Simulation summary

Ta_5 on clean TiN(100), adsorbed without reacting with the surface / r²SCAN+rVV10 (remark: this method missed its lab check; the program warned about an electronic state) / energy of the heaped or upright form less the flat-lying form: -0.09 eV
gaseous HfCl4(thf), name: tetrachloro(tetrahydrofuran)hafnium / ωB97M-V without VV10//ωB97X-D3(BJ) / dipole moment: 7.12 D
hydrogenated amorphous silicon carbide (SiC:H) with 42% H (modelled as Si40C44H60), one Kr atom, at one cell's lowest site, centred 2.44 Å from the nearest atom of the undisturbed glass, closest contact Kr to H 2.59 Å, at rest / r²SCAN+rVV10 (remark: the glass is a bond-switching model) / harmonic wavenumber of the guest with the glass held still (highest mode): 110 cm-1 / harmonic wavenumber of the guest with the glass held still (2nd highest mode): 60 cm-1 / harmonic wavenumber of the guest with the glass held still (3rd highest mode): 30 cm-1
monoclinic ZrO₂(-111), hydroxylated (4.5 bridging OH per nm²), reaction Ru(tmm)(CO)3 → RuC7H6O3* (in which its C bonds to the surface's O; Ru(tmm)(CO)3 = tricarbonyl(trimethylenemethane)ruthenium), 1.33 nm² supercell / r²SCAN+rVV10 (remark: not checked against measurements) / reaction energy (from the separated reactants to the adsorbed products, with the surface annealed): -0.58 eV
V adatom on suspended graphene with a double vacancy in which 4 of the edge carbons are substituted by O / RPBE on r²SCAN+rVV10 geometries (remark: not checked against measurements; leaving the opening costs more) / barrier to pass through the sheet from where it lands: 0.12 eV / barrier to pass through the sheet from its deepest site: 1.86 eV
gas-phase reaction MoCp2 + SiH3OH → MoH(OSiH3)Cp2, second reactant: a molecular model of a lone silanol, in its smallest model; surface modeled: silica / PBE0-D3(BJ)//ωB97X-D3(BJ) (remark: not checked against measurements) / activation enthalpy at 298 K (from separated reactants, triplet path): 96.8 kJ/mol
NH₃ adsorbed on the Mo(110) surface / optB88-vdW//rev-vdW-DF2 (remark: the same calculation in rev-vdW-DF2 missed its lab check on binding energies) / harmonic free energy of adsorption at 10 Pa (200 °C): 0.00 eV / harmonic free energy of adsorption at 10 Pa (300 °C): 0.22 eV / harmonic free energy of adsorption at 10 Pa (400 °C): 0.43 eV
loss of the CH₃N(CH₃)CHCH(CH₃)O ligand from Ni(CH₃N(CH₃)CHCH(CH₃)O)* to give Ni* + CH₃N(CH₃)CHCH(CH₃)O* on the Si termination of NiSi₂(111) / optB88-vdW//rev-vdW-DF2 (remark: this method puts whole depositions too far uphill) / reaction energy (each species adsorbed separately): 0.29 eV
removal of one hydrogen atom from an isolated V(O)H molecule to leave VO / r²SCAN-D4//ωB97X-D3(BJ) (remark: not checked against measurements) / bond dissociation energy at 0 K: 2.39 eV
bond scission of adsorbed SiBrCH₃ that gives CH₃* and SiBr* on Si-terminated C54-type TiSi₂(111) / harmonic transition-state theory on optB88-vdW//rev-vdW-DF2 (remark: the same calculation in rev-vdW-DF2 missed its lab check on barriers) / log10 of the forward rate constant in s⁻¹ (200 °C): -1.3 / log10 of the forward rate constant in s⁻¹ (300 °C): 1.2 / log10 of the forward rate constant in s⁻¹ (400 °C): 3.0
gas-phase dissociation MoCl(OEt) → Mo(OEt) + Cl / ωB97M-V//ωB97X-D3(BJ) (remark: not checked against measurements) / bond dissociation energy at 0 K: 4.37 eV
the reaction CFO* → CF* + O* on W(110) / rev-vdW-DF2 (remark: this method missed its lab check) / activation barrier from the adsorbed reactant: 0.24 eV
rutile TiO₂ with 2 Ti replaced by Al and 1 oxygen vacancy in a supercell of 16 formula units, SG Cm, 1 SQS cell, unstressed, ideal-rutile axes a ≤ b / r²SCAN+rVV10 (remark: not checked against measurements; undoped rutile TiO2 comes out much too soft; includes local shifts around the defects) / mean polar displacement of Ti along a: 0.002 Å / mean polar displacement of Ti along b: 0.002 Å / mean polar displacement of Ti along c: 0.014 Å
silicon (100) surface in the 2×1 reconstruction with one hydrogen atom bonded to each dimer atom, Cl atom (in AlCl2; bonded to Al; one of 2 alike) of the adsorbed product of the step Si-H* + AlCl3 → Si-AlCl2* + HCl, coverage 0.85 × 10¹⁴ cm⁻² / r²SCAN ΔSCF on r²SCAN+rVV10 geometries (remark: not checked against measurements; the product may have lower forms) / core-level Cl 2p3/2 binding-energy shift (relative to Cl bonded to Al in gaseous AlCl3): -2.18 eV / initial-state part of the Cl 2p3/2 shift (relative to Cl bonded to Al in gaseous AlCl3): -0.54 eV / final-state (screening) part of the Cl 2p3/2 shift (relative to Cl bonded to Al in gaseous AlCl3): -1.64 eV
the reaction B2* → 2 B* on Ni/Si-terminated NiSi(111) / harmonic transition-state theory on RPBE//rev-vdW-DF2 (remark: the saddle has no imaginary mode on a rigid slab; the barrier may be too low, as DFT didn't follow the whole path) / log10 of the forward rate constant in s⁻¹ (200 °C): 7.9 / log10 of the forward rate constant in s⁻¹ (300 °C): 8.7 / log10 of the forward rate constant in s⁻¹ (400 °C): 9.3 / log10 of the backward rate constant in s⁻¹ (300 °C, per site at unit coverages): 2.6
amorphous In-Ga-Zn oxide (In:Ga:Zn = 1:1:2), O atom (bonded to 1 In and 2 Ga; 2.41 Å from the defect) at interstitial H (charge -1; as a hydroxyl; nearest metals Ga at 2.4 Å, In at 2.7 Å, In at 2.8 Å, Zn at 3.0 Å and In at 3.0 Å) / r²SCAN (remark: such values missed their lab check; a learned potential made the glass; it may ionize in a larger cell; metals trap two of the electrons, and in HSE06 such forms are almost never as stable as charge +1; includes a lasting rearrangement of the glass) / quadrupole coupling C_Q of ¹⁷O: 5.38 MHz / field-gradient asymmetry η: 0.57